Formula	System	Method	Remark	C_Q(¹⁷O) [MHz]	EFG tensor asymmetry
amorphous InGaZnO4 (cooled at 3 K/ps)	O atom (bonded to 1 In and 3 Zn; 3.27 Å from the defect) at an O vacancy holding one H (charge -1; as H on metal; the missing O was bonded to 1 In, 1 Ga and 1 Zn; nearest metals In at 1.7 Å, Ga at 1.8 Å, Zn at 2.1 Å, Zn at 2.8 Å and Ga at 3.1 Å)	r²SCAN	such values missed their lab check; a learned potential made the glass; metals trap two of the electrons, and in HSE06 such forms are almost never as stable as charge +1	2.85	0.12